Computed values

Calculations on the etch step *Zr + *NH2 + HF(g) → *Zr-F + NH3(g) (HF turning NH2 into NH3; once the site has reacted with 2 HF) on adsorbate-free ZrN(100) (surface area of 1.36 nm² per cell) with RPBE//r²SCAN+rVV10 (remark: not checked against measurements) yield an activation barrier (from the adsorbed state) of 0.26 eV and a transition-state energy (relative to the separated reactants) of -0.11 eV.
With PBEsol ΔSCF on r²SCAN geometries, we obtain for Hf on Si's site next to a vacancy of N in β-Si3N4 in P63/m (charge +3, on the N site with 3 Si at 1.73 Å, atom: N with 2 Si at 1.72 to 1.73 Å and 1 Hf at 1.98 Å, 2.0 Å from the defect) (remark: such values missed their lab check) a core-level N 1s binding-energy shift (relative to the same site in the perfect crystal) of 0.83 eV and a core-level N 1s binding-energy shift (relative to the mean over N's sites in the perfect crystal) of 0.92 eV.